DFT results

Formula, Space group, System, Functional, Remark, Highest zone-center phonon [cm⁻¹]
tetragonal LaCu5F8, "I-4m2, no. 119", -, PET-MAD-S 1.6 (machine-learned potential), without LO-TO splitting, 556
tetragonal Ti2MnFeRu4, "I4/mmm, no. 139", -, PET-OMat-S (machine-learned potential), without LO-TO splitting, 282
Ga3AlNAs3, Cm, -, GGA-PBEsol, without LO-TO splitting, 606
tetragonal ordered W0.5Mo0.5Rh, "P4/mmm, no. 123", -, SOGGA, without LO-TO splitting, 227
monoclinic TiSe2 (titanium(IV) selenide), "P2_1/c, no. 14", -, GGA-PBEsol, without LO-TO splitting, 287
trigonal In5AlAs2Sb4, "P3m1, no. 156", +1% biaxial strain in the (0001) plane, MACE-MPA-0 (machine-learned potential), without LO-TO splitting, 298
triclinic AgSeO4, "P-1, no. 2", on the lattice of AgSO4, r²SCAN, without LO-TO splitting, 869
rhombohedral Ge5S2Se2Te, "R3m, no. 160", -, r²SCAN, without LO-TO splitting, 265
trigonal K6O2Se, "P-31m, no. 162", -, r²SCAN, without LO-TO splitting, 303
tetragonal ScCo3Al2, "P4/mmm, no. 123", -, SevenNet-0 (machine-learned potential), without LO-TO splitting, 370
trigonal CsCdBiCl6, "P312, no. 149", -, r²SCAN, without LO-TO splitting, 249
tetragonal CuSc4AlTe8, "P-42m, no. 111", on the lattice of CuIn4AlTe8, HSEsol, without LO-TO splitting, 320
hexagonal KLaPo2, "P6_3/mmc, no. 194", -, GGA-PBEsol, without LO-TO splitting, 136
D019 MoCo3, -, -, GGA-PBEsol, without LO-TO splitting, 303
monoclinic In2Sn, "C2/m, no. 12", -, r²SCAN, without LO-TO splitting, 109
ZrPd2Au, I4/mmm, at 5 GPa, EAM (force field), without LO-TO splitting, 210
Pb5SnS5Se, P3m1, +2.4% biaxial strain in the (0001) plane, GGA-PBEsol, without LO-TO splitting, 223
orthorhombic CdMg2ZnSeTe3, "Amm2, no. 38", -, r²SCAN, without LO-TO splitting, 279
rhombohedral InAu2Sb, "R-3m, no. 166", -, GGA-PBEsol, without LO-TO splitting, 125
tetragonal MgZr4Ag, "P4/mmm, no. 123", -, SevenNet-l3i5 (machine-learned potential), without LO-TO splitting, 237
tetragonal Ba2MgS2Br2, "I4/mmm, no. 139", +2% biaxial strain in the (100) plane, GGA-PBEsol, without LO-TO splitting, 406
hexagonal NaBeAs, "P-6m2, no. 187", on the lattice of NaBeP, GGA-PBEsol, without LO-TO splitting, 682
CsCl-type CoFe, -, -2% biaxial strain in the (111) plane, EAM (force field), without LO-TO splitting, 319
InSbS4, P2/m, -0.5% uniaxial strain along [010], r²SCAN+D3(BJ), without LO-TO splitting, 345